Calculated properties

Within SevenNet-0 (machine-learned potential), NbIr2Cu3Al2 (P3m1, no. 156) is found to have a formation energy of -0.35 eV/atom.
Mn2FeGa3 (P4/mmm) was studied in r2SCAN meta-GGA, where its formation energy equals -0.17 eV/atom.
W3Ni4 (I4/mmm) was studied in PET-OMat-S (machine-learned potential), where its formation energy equals 0.04 eV/atom.
ordered TiVSi2As1.5P0.5 (I4mm, no. 107) was studied in PET-OMat-S (machine-learned potential), where its formation energy equals -0.53 eV/atom.
Within PET-OMat-S (machine-learned potential), SrAuZn2Ga (I4mm, no. 107) is found to have a formation energy of -0.45 eV/atom.
Within r2SCAN meta-GGA, RuNiCu9Al (P3m1, no. 156) (remark: doubtful: it includes the strain energy of another functional's geometry) is found to have a formation energy of 0.07 eV/atom.
Within r2SCAN meta-GGA, Sc6Zn5Si (Cmmm, no. 65) is found to have a formation energy of -0.47 eV/atom.
Within HSE06 hybrid DFT, K2Li2HfS4 (C2/m, no. 12) is found to have a formation energy of -1.58 eV/atom.
Ti2Re2S7Te (Pm) was studied in HSE06+D3(BJ), where its formation energy equals -1.02 eV/atom.
Within DFT-LDA, NbRu2Ni3Al4 (P4mm, no. 99) (remark: doubtful: it includes the strain energy of another functional's geometry) is found to have a formation energy of -0.57 eV/atom.
Ta3Co3Al2 (R32, no. 155) was studied in DFT (PBEsol), where its formation energy equals -0.20 eV/atom.
Within DFT (PBEsol), Cu5Al4 (I4/mmm, no. 139) is found to have a formation energy of -0.16 eV/atom.
Within DFT-LDA, SnZnSSe (P63mc, no. 186) (remark: doubtful: it includes the strain energy of another functional's geometry) is found to have a formation energy of -0.41 eV/atom.
Within DFT-LDA, La4SnAsTe2 (P2/m, no. 10) (remark: doubtful: it includes the strain energy of another functional's geometry) is found to have a formation energy of -1.42 eV/atom.
Within DFT (PBEsol), Nb2TaVSn4Sb4 (I4mm, no. 107) is found to have a formation energy of -0.09 eV/atom.
Within PET-MAD-S 1.6 (machine-learned potential), CuZrN2 (P3m1, no. 156) is found to have a formation energy of -0.77 eV/atom.
Within PET-MAD-S 1.6 (machine-learned potential), ScSnCl5 (Immm, no. 71) is found to have a formation energy of -1.80 eV/atom.
Within AM05, NbMn2Ga (Fm-3m, no. 225) is found to have a formation energy of -0.22 eV/atom.
ordered Cs0.75Rb0.25I (Im-3m, no. 229) was studied in DFT-LDA, where its formation energy equals -1.85 eV/atom.
HfPd4Zn (F-43m, no. 216) was studied in OFR2, where its formation energy equals -0.37 eV/atom.
Within PET-OMAD-S (machine-learned potential), Au2CuIn (I4/mmm, no. 139) is found to have a formation energy of -0.08 eV/atom.
Within HSE06+D3(BJ), C10H10Br4N2Pt (C2/m, no. 12) is found to have a formation energy of -0.20 eV/atom.
Nb3Ru4Ni (I4/mmm) was studied in PET-OMat-S (machine-learned potential), where its formation energy equals -0.15 eV/atom.
Within DFT (PBEsol), SrScPt2Ga2 (P-3m1, no. 164) is found to have a formation energy of -0.96 eV/atom.
Y3Ni3Mg2N2 (R-3m, no. 166) was studied in PET-OMat-S (machine-learned potential), where its formation energy equals -0.38 eV/atom.
Within SCAN, La2Co3RuGe4 (P-4m2, no. 115) (remark: doubtful: it includes the strain energy of another functional's geometry) is found to have a formation energy of -0.66 eV/atom.
Within r2SCAN+D3(BJ), BiAlF6 (R-3, no. 148) (remark: doubtful: it includes the strain energy of another functional's geometry) is found to have a formation energy of -3.16 eV/atom.
Ti3S4Te2 (P-3m1, no. 164) was studied in DFT-LDA (remark: doubtful: it includes the strain energy of another functional's geometry), where its formation energy equals -1.36 eV/atom.
Ca2Ir3Si (R-3m, no. 166) was studied in vdW-DF-cx (remark: doubtful: it includes the strain energy of another functional's geometry), where its formation energy equals -0.65 eV/atom.
Within DFT (PBEsol), BiNbSe4 (Pnna, no. 52) is found to have a formation energy of -0.39 eV/atom.
FeCoGa (P63/mmc, no. 194) was studied in MACE-MPA-0 (machine-learned potential), where its formation energy equals -0.13 eV/atom.
ScSb2O4Cl (P4/mmm) was studied in r2SCAN meta-GGA, where its formation energy equals -2.19 eV/atom.